DFT results

With perturbation theory (r2SCAN), we obtain for tetragonal GaZn2HgCu3SiTe8 (space group P-4) (temperature: 600, bands: hse06, carriers: holes, doping: 19) an AMSET input high-frequency relative permittivity of 11.2.
Calculations on orthorhombic Sn2Mn2Tl3KTe8 (space group P222) with DFT-HSE06 yield a calculated VBM–CBM gap of 1.4 eV.
Calculations on MgCd3Sb4 (space group Pc) with DFT-HSE06 yield a calculated VBM–CBM gap of 0.6 eV.
With r2SCAN+rVV10, we obtain for orthorhombic ordered AlAs0.25P0.75 (space group Amm2) a ρ_calc of 2.73 g/cm³, a ΔE vs. competing phases of 5 meV/atom and an atomization energy per atom of 4.28 eV per atom.
Calculations on rock-salt GeAs with DFT-PBEsol yield a formation energy of 0.0 eV per atom.
Calculations on triclinic ordered Sb2Se0.75S2.25 (space group P-1) with HSE06+D3 yield a net spin moment of 0.0 μB/atom.
Calculations on zinc-blende GeC (space group F-43m) (carriers: both) with PBEsol, with HSE06's band energies yield a μ_p along the axis of maximum hole mobility, from full matrix elements of 370 cm²/Vs, a hole mobility weighted by the density-of-states effective mass to the power 3/2 of 540 cm²/Vs, a hole transport relaxation time τ_h of 130 fs, an abs(S) at n_h = 10¹⁸ cm⁻³ (same model) of 500 μV/K, a percentage of hole resistivity due to acoustic phonon scattering (rounded to the nearest 5%) of 45 % and a m*_DOS,h (HSE06 bands) of 1.28 m0.
Calculations on AlV2C MAX phase (space group P6_3/mmc) with DFT-r2SCAN yield an average volume per atom of 12 Å³/atom.